BuPO3H2 adsorbed on TiN(111), with a full layer of O in the places of the next N, coverage 0.68 per nm², intact by rev-vdW-DF2 (remark: an idealized termination; at best metastable, as a reacted form is lower in r2SCAN+rVV10; a bond of the surface opens) => shortest bond from adsorbate O to surface Ti 1.92 Å